Simulation summary

[DFT-r2SCAN] Ca3Mg2Cu2P4 (P-3m1), point defect Va(P)^{0} (7-fold site), periodic cell with 33 atoms: mean outward shift of the defect site's first shell of neighbours = -0.004 Å, largest shift of a host atom = 0.199 Å
[vdW-DF-cx] HfCuGe2(100) (P4/nmm), 5.6 Å thick layer: work function = 4.2 eV
[DFT-PBEsol] Ce2Co3IrB4C2 (C222): density of states within about 0.4 eV of the Fermi level = 0.912 states/eV per atom, energy of mixing from CeIr2B2C and CeCo2B2C in the I4/mmm structure = -3.094 meV/atom
[HSE03] TaCo2Al5(100) (I4/mmm), 7.8 Å thick layer (remark: doubtful: it includes the strain energy of another functional's geometry): surface energy = 2.4 J/m2
[r2SCAN+D3(BJ)] CdZn2S2Te(11-20) (P3m1), 6.1 Å thick layer: surface energy = 0.5 J/m2
[DFT-HSE06] SrMg2P2(11-20) (P-3m1), 10.7 Å thick layer: calculated smallest direct gap = 2.141 eV
[PET-OMAD-S (machine-learned potential)] Nb4VC2N3 (P3m1), neutral N vacancy (site 3 of 3), 40-atom cell, from the pure elements: formation energy = 3.5 eV
[DFT-r2SCAN] KAsF6 (C2/m), (010) surface, 15.4 Å film: surface energy = 0.1 J/m2
[DFT-PBEsol] ScTiSi (P4/nmm): volume = 18 Å³/atom
[rMS-RPBEl] Au2Ag8Zn, (001) film, around 12 Å in thickness, indices relative to the ordered structure's axes, outermost Ag exchanged for Cd: density of states within about 0.2 eV of the Fermi level = 0.292 states/eV per atom
[MEAM (force field)] Co2NiAl (R3m): volume = 12 Å³/atom
[HISS] SrCaZn2Si2(11-20) (P-3m1), 10.5 Å thick layer: electron affinity = 3.4 eV
[DFT (LDA)] TlO4Br (Pnma), (001) surface, 3.8 Å film: ionization potential = 7.5 eV
[DFT-PBEsol] RbSnCl2I(001) (P21/m), 8.2 Å thick layer: calculated band gap = 2.2 eV
[DFT-r2SCAN] Ga3AlBAs5 (Cm): volume = 21 Å³/atom
[DFT-PBEsol] Cd2HgS2Se (Imm2): bulk modulus = 58 GPa
[DFT-r2SCAN] CsLuTe2(11-20) (P63/mmc), 4.4 Å thick layer: ionization potential = 5.0 eV
[DFT-PBEsol] Au6Cu (P4/mmm): density of states within about 0.4 eV of the Fermi level = 0.273 states/eV per atom
[PBEsol+DMFT] Co3Zn (P4/mmm), point defect Va(Co)^{0} (next to 12 Co), periodic cell with 32 atoms: largest lasting moment of a d shell in the paramagnet = 0.796 μB, largest instantaneous moment of a d shell = 1.609 μB
[r2SCAN+D3(BJ)-ATM] T′-phase lanthanum copper oxide (remark: doubtful: the average over energy may be far from the value at the Fermi level itself, and can even change the other way): density of states within about 0.4 eV of the Fermi level = 0.143 states/eV per atom
[r2SCAN+D3(BJ)] TiRhCuAl (F-43m), point defect Va(Ti)^{0}, 32-atom host supercell, chemical potentials taken from the elemental phases: formation energy = 2.3 eV
[DFT-r2SCAN] ordered Mg1.5Zn1.5La (R3m), point defect Ga(Zn) (site 1 of 3), 1 out of 12: substitution energy = -0.4 eV
[DFT-PBEsol] Ni5AlSe2, neutral Ni-on-Al antisite in a sheet, 32-atom cell (remark: doubtful): work function = 4.8 eV
[SevenNet-l3i5 (machine-learned potential)] Pb3SSe2(010) (C2/c), 6.4 Å thick layer: surface energy = 0.5 J/m2